DFT results

An ordered monolayer of the amine C10H6F17N (R-NH2 → RNH2*, R = 1H,1H,2H,2H-perfluorodecyl) on adsorbate-free rutile-type SnO2(110) (1.86 molecules per nm², 2 per cell) was studied in optB88-vdW on rev-vdW-DF2 geometries (remark: this kind of calculation missed its lab check; sensitive to the slab's thickness; such changes were mostly too negative), where its change in work function on coating (the step in the vacuum level, with no band bending) equals -1.31 eV. An ordered monolayer of the thiol C10H5F17S (R-SH → RS* + ½ H2, R = 1H,1H,2H,2H-perfluorodecyl) on bare Cu(110) surface (3.72 molecules per nm², 2 per cell) was studied in r2SCAN+rVV10 on rev-vdW-DF2 geometries (remark: this kind of calculation missed its lab check; without the metal adatoms that real thiolates bind; such changes were mostly too negative; a thicker slab binds a little more weakly), where its change in work function on coating equals 0.81 eV. Within rev-vdW-DF2, an ordered monolayer of the alcohol C8H18O (R-OH → RO* + H*, R = octyl, H* on a surface anion) on bare (10-10)-oriented AlN surface (4.32 molecules per nm², 2 per cell) (remark: this kind of calculation missed its lab check; such changes were mostly too negative) is found to have a change in work function on coating (the step in the vacuum level, with no band bending) of -0.19 eV. Within optB88-vdW on rev-vdW-DF2 geometries, an ordered monolayer of the carboxylic acid C7H6O2 (R-COOH → RCOO* + H*, R = phenyl, H* on a surface anion) on bare (010) facet of the β polymorph of Ga2O3 (2.91 molecules per nm², 2 per cell) (remark: this kind of calculation missed its lab check; such changes were mostly too negative) is found to have a change in work function on coating (the step in the vacuum level, with no band bending) of -2.24 eV. Within optB88-vdW on rev-vdW-DF2 geometries, an ordered monolayer of the thiol C6H5F9S (R-SH → RS* + ½ H2, R = 1H,1H,2H,2H-perfluorohexyl) on bare Co(0001) surface (3.81 molecules per nm², 2 per cell) (remark: this kind of calculation missed its lab check; such changes were mostly too negative; noisy by about 0.05 eV) is found to have a change in work function on coating of 0.39 eV. An ordered monolayer of the phosphonic acid C8H19O3P (R-PO(OH)2 → RPO3H* + H*, R = octyl, H* on a surface anion) on bare MgO(100) (4.55 molecules per nm², 2 per cell) was studied in rev-vdW-DF2 (remark: this kind of calculation missed its lab check; such changes were mostly too negative; protons moved, so the layer isn't quite the equation's product; the molecules pull a cation off the surface, and may etch it), where its change in work function on coating (the step in the vacuum level, with no band bending) equals 0.07 eV. An ordered monolayer of the thiol C6H5F9S (R-SH → RS* + ½ H2, R = 1H,1H,2H,2H-perfluorohexyl) on bare Au(111) surface (2.29 molecules per nm², 1 per cell) was studied in BEEF-vdW on rev-vdW-DF2 geometries (remark: this kind of calculation missed its lab check; without the metal adatoms that real thiolates bind; such changes were mostly too negative; without the herringbone reconstruction), where its change in work function on coating equals -0.10 eV. Within BEEF-vdW on rev-vdW-DF2 geometries, an ordered monolayer of the thiol C12H26S (R-SH → RS* + ½ H2, R = dodecyl) on bare Ni(111) surface (3.85 molecules per nm², 1 per cell) (remark: this kind of calculation missed its lab check; such changes were mostly too negative) is found to have a change in work function on coating of -1.76 eV.